First-principles data

* polar o-phase of HfO2 (Pca2₁), (111) film at -2% biaxial strain, single domain, axis 1 the long one and 3 along the polarization as counted from fluorite: r²SCAN (remark: not checked against measurements) effective thin-film piezoelectric coefficient d33,f (substrate-clamped, along the surface normal) -2.71 pm/V
* electron-induced loss of a singly charged fluorine cation from gas-phase CFI2 leaving neutral CI2 and 2 free electrons: CCSD(T)//ωB97X-D3(BJ) (remark: not checked against measurements) thermodynamic threshold (T = 0 K) 21.50 eV
* cubic niobium carbide (NbC) [Fm-3m], Cu solute, rich limits set by the pure elements or spontaneous vacancies, ignoring other compounds: optB86b-vdW on r2SCAN geometries (remark: not checked against measurements; this route is in doubt) Nb-rich equilibrium activation enthalpy of interstitial diffusion, with its most stable site as the zero of energy 5.55 eV, C-rich equilibrium activation enthalpy of interstitial diffusion, with its most stable site as the zero of energy 5.43 eV
* pristine Co(0001), surface Co atom (bonded to 9 Co, and to Pt of the adsorbate; 0.1 Å below the adsorbate-free surface's top heavy atom) beside reacted Pt(MeCp)Me3 (split into C7H10Pt (on Co) and 2 × CH3 (on Co)), coverage 1.19 per nm²: PBEsol ΔSCF on r2SCAN+rVV10 geometries (remark: its lab check passed, but had no case like this; other products may be lower; about the mean of a spin-split line) Co 2p3/2 BE shift from the substrate signal 0.00 eV
* a regular O atom near the interface of HfO2/SiO2 on Si(001), 1.3 Å into the amorphous SiO2 from interface 1, the upper (001) face of Si against SiO2, total charge +1, reaction: H in a bond of the channel → H on the interface's O: r2SCAN + transition-state theory with a kT/h prefactor (remark: one path at one site in one model; the reactants have a lower arrangement; not checked against measurements) common logarithm of the forward rate coefficient in s⁻¹, with zero-point correction, at 125 °C -7.1, common logarithm of the forward rate coefficient in s⁻¹, with zero-point correction, at 400 °C 1.3
* zinc-blende SiC (3C, F-43m) containing 7.6×10²⁰ Sb atoms/cm³ in place of 1.56% of the C atoms, periodic array of neutral dopants, at the undoped r2SCAN lattice, no spin-orbit coupling: r²SCAN (remark: not checked against measurements; the valence band edge is ill-defined) computed mean energy of the Sb p level in the gap (above the valence band edge) 0.14 eV, computed bottom of the Sb p level in the gap (above the valence band edge) -0.50 eV, computed top of the Sb p level in the gap (above the valence band edge) 0.33 eV, occupancy of the Sb p level in the band gap 100 %, share on Sb of the Sb p level in the gap 27 %
* O in place of one Si atom 1.5 Å below the Si-terminated IrSi(011) surface, axes b < a < c, O relaxes off the site: rev-vdW-DF2 (remark: metastable, as the impurity lies lower away from the site) signed vertical distance of O above the clean slab's top atoms 0.48 Å, O off-centering distance 2.25 Å, d_min(O–Si) 1.72 Å, d_min(O–Ir) 2.17 Å, q_Bader(O) -1.17 e, maximum displacement of the host atoms 0.60 Å
* bare Mo(110), reaction Mo(NtBu)2(NMe2)2 → Mo(NtBu)(NMe2)2* + NtBu* (Mo(NtBu)2(NMe2)2 = bis(tert-butylimido)bis(dimethylamido)molybdenum) at a full inhibitor layer of acetic acid (bound by AcOH → C2H3O* + O* + ½ H2; 3.9 per nm²), 1.54 nm² cell: r2SCAN+rVV10 (remark: not checked against measurements; an unconfirmed saddle; the inhibitors move aside, over an unknown barrier) E_TS relative to the separated reactants 0.49 eV, energy barrier with respect to the adsorbed state 1.51 eV, E_TS(inhibited) − E_TS(uninhibited), each at its best site 5.32 eV